DFT results

transition-state theory on RPBE//r²SCAN+rVV10 run on α-AlF3(01-12) with one added AlF3 unit, ligand transfer F* + AlCl(CH3)2 → CH3* + AlFCl(CH3), which hands CH3 to the added Al atom (originally bonded to 5 F), 1.92 nm² cell (remark: r2SCAN+rVV10 missed its lab check on barriers; a higher saddle may lie on the way; the barrier may be largely the molecule's release from another site; the products lie above the transition state) finished: log10 of the unimolecular rate constant in s⁻¹ at 150 °C, adsorbed state to transition state = -2.9, log10 of the unimolecular rate constant in s⁻¹ at 250 °C, adsorbed state to transition state = 0.2, log10 of the unimolecular rate constant in s⁻¹ at 350 °C, adsorbed state to transition state = 2.3
HSE06 on r²SCAN geometries run on a-InGaZnO4 cooled at a rate of 3 × 10¹² K/s, Zn atom (bonded to 5 O at 1.89 to 2.33 Å), defect-free, quenched sample 1 (remark: such values missed their lab check; a learned potential made the glass; the sign means little, as η is near 1) finished: zinc-67 quadrupolar coupling C_Q = -28.7 MHz
rev-vdW-DF2 run on Cp adsorbed on Ni/Si-terminated NiSi(111) finished: net atoms-in-molecules (AIM) charge of the adsorbate = -1.73 e, ΔWF on adsorption, 1.16 nm² per adsorbate = -0.65 eV, ω_max of the adsorbate (harmonic) = 3117 cm^-1
r2SCAN run on ZrO2:Gd (Pca2₁, 12.5% cation-site substitution, 3.12% of O sites vacant for charge balance), stress-free, one quasi-random Zr28Gd4O62 cell (remark: not checked against measurements; a more distorted form of the stress-free polar phase is lower) finished: average high-frequency dielectric constant ε∞ = 4.86
RPBE//r²SCAN+rVV10 run on unfunctionalized hexagonal La2O3(0001), reaction LaCl3(PEt3)* + 3 H* (on O) → La vacancy holding 3 H + LaCl3(PEt3)(g) at a top La atom (originally bonded to 6 O), 1.20 nm² cell (remark: not checked against measurements; a state may be metastable) finished: desorption energy of the etching product = 1.40 eV
HSE06 run on β-Si3N4 [P63/m], B on Si's site next to O on N's site, charge -1, spin 1/2, on the N site with 3 Si at a mean 1.74 Å, about C1 symmetry, nucleus: Si with 4 N at 1.72 to 1.76 Å, 3.1 Å from the atom with the most spin (remark: this charge is never the stable one; the isotropic part lacks core polarization) finished: ²⁹Si isotropic hyperfine coupling constant = -88.2 MHz, ²⁹Si anisotropic hyperfine parameter b (with A∥ = a + 2b) = -3.94 MHz
scalar-relativistic PBE0 run on isolated system of one neutral potassium atom and one neutral tellurium atom, lowest electronic state found, relative to the separate atoms (remark: not checked against measurements) finished: pair potential V(r) at r = 0.6 Å = 1016.2 eV, pair potential V(r) at r = 0.7 Å = 606.1 eV, pair potential V(r) at r = 0.8 Å = 384.4 eV, pair potential V(r) at r = 0.9 Å = 256.3 eV, pair potential V(r) at r = 1 Å = 175.5 eV, pair potential V(r) at r = 1.1 Å = 121.5 eV
PBE0-D3(BJ) run on the gas-phase reaction SiH3(iPr) → SiH3 + iPr finished: bond dissociation enthalpy (BDE) at 298 K = 321.0 kJ/mol, entropy of reaction at 298 K and 1 bar = 177 J/(mol K)
LAK + Boltzmann transport with a constant mean free path run on LaSn2 [Cmmm], r2SCAN structure, axes a < c < b (remark: the same calculation in r2SCAN missed its lab check) finished: Hall carrier density at 295 K from the absolute value of the average Hall coefficient = 2.66 ×10²² cm⁻³, μ_Hall/ℓ (T = 295 K, MFP ℓ in nm) = 1.18 cm2/V·s
TASK on r²SCAN+rVV10 geometries run on short-circuited Ag(111)/Hf0.5Zr0.5O2(111)/Ag(111) capacitor with the film in the ferroelectric Pca2_1 phase, 6 cation planes thick, ordered alloy, fcc Ag strained to fit the film, abrupt single-domain model, polarization counted from cubic fluorite (remark: not checked against measurements; the electrode is strained by up to 6.6%; an electrode reconstructed) finished: out-of-plane E-field in the film (negative if depolarizing) = -5.2 MV/cm
rev-vdW-DF2 run on Rh–hfac bond cleavage on Rh(211) (Rh(hfac)(CO)* → Rh(CO)* + hfac*), hfac: hexafluoroacetylacetonate (remark: this method puts whole depositions too far uphill) finished: reaction energy for separately adsorbed reactants and products = -0.12 eV
ωB97M-V/SMD//B3LYP-D4 run on H3PO4-induced Si–O bond rupture in the HSQ model compound SiH3–OSiH3 in aqueous media, 3 further explicit waters, etchant at 1 mol/L, direct path with no adduct (remark: this method missed its lab check; a lower path may exist) finished: ΔG‡ at 25 °C (maximum rise in G from the reactants or any prior minimum) = 62.3 kJ/mol, common logarithm of the transition-state theory (TST) rate per bond per second in 1 molar etchant at 25 °C = 1.9, log_10 of the per-bond second-order Eyring rate constant (M⁻¹ s⁻¹) at 25 °C in the dilute limit = 1.9
r²SCAN ΔSCF on r²SCAN+rVV10 geometries run on pristine (-111) facet of m-HfO2, C atom (bonded to O and Mo, and to O of the surface) of intact adsorbed Mo(CO)6, coverage 0.76 per nm² (remark: not checked against measurements) finished: initial-state part of the C 1s shift (relative to C bonded to O and Mo in gaseous hexacarbonylmolybdenum) = -0.02 eV
PBE0-D3(BJ)/SMD//B3LYP-D4 run on aqueous-phase hydrolysis of the Si-N linkage by H3O⁺ in the Si(NH2)3-NHCH3 cluster representing SiCN, 3 further explicit waters, etchant at 1 mol/L, an alternative to the lowest path found, associative path (remark: this method missed its lab check; ωB97M-V's Si-N barriers are far below those from measured etch rates) finished: ΔG‡ at 25 °C (maximum rise in G from the reactants or any prior minimum) = 35.3 kJ/mol
RPBE//rev-vdW-DF2 run on HF adsorbate on Mo(111) (remark: the same calculation in rev-vdW-DF2 missed its lab check) finished: adsorption energy ΔE_ads (exothermic negative) = -0.26 eV
PBE0-D3(BJ) run on gaseous Y(iBu)Cl2 finished: interatomic distance between the central yttrium atom and the carbon atom of the ligand = 2.286 Å, interatomic distance between the central yttrium atom and the chlorine atom of the ligand = 2.466 Å, intrinsic atomic orbital charge on the central Y = 1.25 e, net Bader charge on the Y center = 2.07 e
harmonic transition-state theory on optB88-vdW//rev-vdW-DF2 run on the reaction N2* → 2 N* on Ru(10-11) (remark: the same calculation in rev-vdW-DF2 missed its lab check on barriers) finished: decadic logarithm of the forward rate coefficient in s⁻¹ at 200 °C = 4.4, decadic logarithm of the forward rate coefficient in s⁻¹ at 300 °C = 5.9, decadic logarithm of the forward rate coefficient in s⁻¹ at 400 °C = 7.0, 300 °C reverse rate constant per site at unit coverages, log10(k/s⁻¹) = -6.5, base-10 logarithm of the reactive sticking coefficient at 300 °C = -3.6
r2SCAN run on hexagonal tantalum disilicide [P6222], silicon-site germanium finished: Ge Bader charge = -0.52 e, atomic magnetic moment of germanium = 0.0 Bohr magnetons, relaxation volume = 2.4 Å^3, shortest germanium-silicon distance = 2.59 Å, shortest germanium-tantalum distance = 2.62 Å
PBE0-D3(BJ) on r²SCAN+rVV10 geometries run on amorphous-phase HfAl2O5, one He atom, at one cell's bottleneck, in a ring of 4 Al, 2 Hf and 6 O atoms, centred 1.83 Å from the nearest atom of the undisturbed glass, closest contact He to O 2.07 Å (remark: not checked against measurements; a learned potential made the glass) finished: activation energy of permeability (peak of the lowest-barrier path across the glass, gas-phase reference) = 1.19 eV, energy barrier for diffusion along the easiest path through the glass (highest point minus lowest-energy site) = 1.06 eV
PBE0-D3(BJ) run on gaseous GaCl2(NEtMe) finished: interatomic distance between the central gallium atom and the chlorine atom of the ligand = 2.120 Å, interatomic distance between the central gallium atom and the nitrogen atom of the ligand = 1.786 Å, intrinsic atomic orbital charge on the central Ga = 0.85 e, net Bader charge on the Ga center = 1.62 e
ωB97M-V//ωB97X-D3(BJ) run on unimolecular decomposition of the free NbOBr2 cation to O + NbBr2⁺ (remark: not checked against measurements) finished: ΔE_diss(0 K) = 6.56 eV
harmonic transition-state theory on RPBE//rev-vdW-DF2 run on Ta(NH3)Cl* dissociation to Ta(NH2)Cl* + H* over ε-TaN(10-11) with N termination finished: decadic logarithm of the forward rate coefficient in s⁻¹ at 200 °C = 6.3, decadic logarithm of the forward rate coefficient in s⁻¹ at 300 °C = 7.3, decadic logarithm of the forward rate coefficient in s⁻¹ at 400 °C = 8.0, 300 °C reverse rate constant per site at unit coverages, log10(k/s⁻¹) = -4.8
r²SCAN+rVV10 run on wurtzite GaN alloyed with Sc at 33.3% of the cation sites, (0001) film at -1% biaxial strain, one quasi-random Ga32Sc16N48 cell finished: mean Born effective charge of Ga, ⊥ c = 2.70 e, mean BEC of Ga along c = 2.80 e, mean Born effective charge of Sc, ⊥ c = 3.05 e, mean BEC of Sc along c = 3.25 e, mean Born effective charge of N, ⊥ c = -2.81 e, mean BEC of N along c = -2.95 e
scalar-relativistic LDA run on isolated system of one neutral bromine atom and one neutral platinum atom, lowest electronic state found, relative to the separate atoms (remark: not checked against measurements) finished: pair potential V(r) at r = 0.8 Å = 574.2 eV, pair potential V(r) at r = 0.9 Å = 351.3 eV, pair potential V(r) at r = 1 Å = 216.2 eV
PBEsol on HSE06 geometries run on gallium nitride, defect pair of gallium-site silicon and a vacant gallium site, charge -1, spin 1/2, about C1 symmetry, nucleus: Ga with 4 N at 1.92 to 1.96 Å, 1.92 Å from the atom with the most spin, the higher in isotropic coupling's size of 2 such (remark: the isotropic part lacks core polarization) finished: gallium-69 contact hyperfine constant = -75.7 MHz, b(⁶⁹Ga) (axial hf term, A∥ = a + 2b) = 1.06 MHz
r²SCAN ΔSCF run on amorphous indium gallium oxide with an atomic In:Ga ratio of 1:1, In atom (neighbours O at 2.03, 2.12, 2.13, 2.23 and 2.29 Å; nearest metal Ga at 3.09 Å; 2.73 Å from the defect) at interstitial H (charge +1; as a hydroxyl; nearest metals Ga at 2.4 Å, In at 2.7 Å, In at 2.8 Å, Ga at 3.1 Å and Ga at 3.3 Å) (remark: not checked against measurements; a learned potential made the glass; without the cell's charged background, about 0.2 eV higher per unit of positive charge) finished: In 3d core-level shift (CLS) from the mean In binding energy in the pristine film = 0.26 eV
transition-state theory on RPBE//r²SCAN+rVV10 run on bare NiO(100), etch step *OH + *OH → *O + H2O(g) (H2O forming from OH and a neighbouring OH; once the site has reacted with 2 HCl), 1.38 nm² cell (remark: not checked against measurements; no Hubbard U; the initial surface may have a lower form) finished: log10 of the rate constant of the barrier-crossing step at 25 °C, with k in s⁻¹ = 0.3, log10 of the rate constant of the barrier-crossing step at 250 °C, with k in s⁻¹ = 5.8, log10 of the rate constant of the barrier-crossing step at 600 °C, with k in s⁻¹ = 8.8
rev-vdW-DF2 with spin-orbit coupling run on 3-layer stack of MoSi2N4 in AbBcBbA BcCaCcB CbBaBbC stacking, sites lettered from the bottom, anions in capitals (remark: not checked against measurements) finished: valence band maximum at the Γ point with respect to the top-surface vacuum level = -5.430 eV, contribution of layer 1 from the bottom to the valence band maximum = 87 %, contribution of layer 2 from the bottom to the valence band maximum = 12 %, contribution of layer 3 from the bottom to the valence band maximum = 1 %, energy of the conduction band bottom at K with the top-side vacuum level set to zero = -3.836 eV, share of the CBM partial charge density in layer 1 from the bottom = 0.00 %
PW6B95-D3(BJ)//ωB97X-D3(BJ) run on exchange reaction SnCl4(g) + Si2H6(g) → SnHCl3(g) + SiH3SiH2Cl(g) (remark: not checked against measurements) finished: enthalpic barrier at 298 K from infinitely separated reactants along the singlet reaction path = 116.6 kJ/mol
r2SCAN run on amorphous Al3O3N with one added Zn atom, charge +2, Fermi level at mid-gap, mean over cells' lowest sites (remark: not checked against measurements; a learned potential made the glass; the glass settled further in some cells) finished: formation energy in the Zn-rich limit (bulk Zn reference) = 1.34 eV, incorporation energy relative to an isolated Zn atom = -0.14 eV
ωB97M-V/SMD//B3LYP-D4 run on oxidation of the Si–Ge bond in the SiGe cluster model SiH2(GeH3)-GeH3 by ClO⁻ in water, 3 further explicit waters, etchant at 1 mol/L, multistep oxidation (remark: this method missed its lab check; ωB97M-V's barriers for Ge and SiGe are far above those from measured etch rates) finished: ΔG‡ at 25 °C (maximum rise in G from the reactants or any prior minimum) = 60.3 kJ/mol, common logarithm of the transition-state theory (TST) rate per bond per second in 1 molar etchant at 25 °C = 2.2, log_10 of the per-bond second-order Eyring rate constant (M⁻¹ s⁻¹) at 25 °C in the dilute limit = 2.2
r²SCAN+rVV10//rev-vdW-DF2 run on SiF2 adsorbate on W(110) (remark: the same calculation in rev-vdW-DF2 missed its lab check) finished: adsorption energy ΔE_ads (exothermic negative) = -3.06 eV, formation energy (gas-phase references: HF, SiH4, H2) = -3.91 eV